First-principles data

Ac3CeCs3S8 (R-3m) | r2SCAN+rVV10 | volume per atom: 35.8 Å3/atom
InMg3Rh2 (Cmmm) | r2SCAN meta-GGA | volume per atom: 17.0 Å3/atom